AlTaO4 [P2/c, monoclinic] | DFT-r2SCAN | ⟨dNN⟩ (Al site, 6-fold coordination): 1.916 angstrom
Sr2YAlAg2Se6 [Cm, monoclinic] | DFT-PBEsol | ⟨dNN⟩ (Al site, 6-fold coordination): 2.629 angstrom